Computed values

amorphous Ga-Zn oxide (Ga:Zn = 1:1), Zn atom (bonded to 4 O; to 3 O without the defect; 3.94 Å from the defect) at an O vacancy with one H 3.9 Å away (charge -1; as H on metal; the missing O was bonded to 3 Ga; the metals nearest to the vacant site are Ga at 1.3 Å, Ga at 1.5 Å, Zn at 1.8 Å, Zn at 3.2 Å and Zn at 3.3 Å)
functional: LAK on r2SCAN geometries
remark: such values missed their lab check; a learned potential made the glass; metals trap two of the electrons
⁶⁷Zn quadrupolar coupling constant C_Q: 32.2 MHz

amorphous Ga-Zn oxide (Ga:Zn = 1:2), Zn atom (bonded to 4 O; 3.87 Å from the defect) at interstitial H (charge -1; as a hydroxyl; nearest metals Zn at 2.4 Å, Zn at 2.5 Å, Zn at 2.6 Å, Zn at 2.6 Å and Ga at 3.2 Å)
functional: HSE06 on r2SCAN geometries
remark: such values missed their lab check; a learned potential made the glass; metals trap two of the electrons, and in HSE06 such forms are almost never as stable as charge +1; includes a lasting rearrangement of the glass
⁶⁷Zn quadrupolar coupling constant C_Q: 27.9 MHz